According to r2SCAN+rVV10, the RuAl(110) surface carrying 4.0 adsorbed bromine atoms per nm², with no adsorbates beforehand (periodic surface cell, 1.00 nm² in area) (remark: r2SCAN+rVV10's magnetism here may be an artefact) has a pre-modification mean Bader charge of surface Ru that becomes bonded to 1 added Br of -1.83 e, an avg. Bader partial charge, surface Ru carrying 1 added Br, after modification of -1.62 e, an avg. Ru-Al back bond length, surface before modification, intact bonds, surface Ru with 1 added Br of 2.577 Å and a mean d(Ru–Al) of intact back bonds, post-modification, surface Ru with 1 added Br of 2.590 Å.